{"compound": "tetragonal Zn3Cu2V", "space_group": "P4/mmm", "method": "r2SCAN meta-GGA", "mean Bader charge on vanadium atoms [e]": 0.63, "mean Bader charge on copper atoms [e]": -0.16, "mean Bader charge on zinc atoms [e]": -0.10}